Compound  System  Method  Remark  Result
BH2Cl adsorbed on the Ru(0001) surface  -  rev-vdW-DF2  this method missed its lab check on binding energies  ΔG_ads (harmonic approximation, 200 °C, 10 Pa) -1.38 eV; ΔG_ads (harmonic approximation, 300 °C, 10 Pa) -1.12 eV; ΔG_ads (harmonic approximation, 400 °C, 10 Pa) -0.86 eV
Na-doped wurtzite Zn0.67Mg0.33O with 4.17% cation substitution and compensating O vacancies on 2.08% of O sites  stress-free, one quasi-random Zn30Mg16Na2O47 cell  DFT-r2SCAN  not checked against measurements  low-frequency dielectric constant for E ⊥ c, clamped cell 7.16; κ33 (static, fixed strain) 8.45
amorphous WO3 with an OH density of 4.1 nm⁻², as a model of native W oxide  reaction O-H* + Ru(EtCp)2 → O-Ru(EtCp)* + EtCpH (Ru(EtCp)2 = bis(ethylcyclopentadienyl)ruthenium) at a full inhibitor layer of acetic acid (bound by AcOH + OH* → C2H3O2* + H2O; 3.4 per nm²), less one molecule per cell,, 1.46 nm² cell  rev-vdW-DF2//r2SCAN+rVV10  not checked against measurements; from a constrained structure, not a true saddle; one patch of a glass that a learned potential made  transition-state energy referenced to the reactants at infinite separation 0.58 eV; ETS(inhibited) − ETS(uninhibited), each at its best site 0.57 eV
the aqueous oxidation of the Si-Si bond of Si(SiH3)F2-SiH3 (a cluster model of silicon) by H2SO5  3 further explicit waters, etchant at 1 mol/L, its parts already together, multistep oxidation  r2SCAN-D4/SMD//B3LYP-D4  this method missed its lab check; in ωB97M-V/SMD it lies below a neighboring minimum, so is no barrier from that side  activation free energy ΔG‡ from the isolated reactants to TS1 at 25 °C (H transfer with formation of the Si-O bond) 47.7 kJ mol⁻¹
W(110) with a terrace O density of 0.9 per nm²  etch step *W + *O → WO(g) (the W is an adatom, and takes O from the terrace), 1.13 nm² cell  r2SCAN+rVV10  its electronic state is in doubt  ZPVE correction to the reaction energy to the isolated products -0.04 eV
Cu atom dissolved interstitially in amorphous Ta2O5  charge +1, mean over cells  RPA on r2SCAN's orbitals  not checked against measurements; a learned potential made the glass; from 1 of 3 cells  ΔEm relative to r2SCAN for migration 10 Å from the lowest site -0.08 eV
CsCl-type CaCd  r2SCAN structure  DFT-HSE06  -  Fermi velocity averaged over the Fermi surface 10.4 ×10⁵ m/s
wurtzite-structure GaN with 4.17% of its cation sites occupied by La  stress-free, one quasi-random Ga46La2N48 cell, lowest unconstrained path found for polarization reversal in 48 formula units  DFT-r2SCAN  not checked against measurements  ferroelectric switching barrier 100.9 meV per formula unit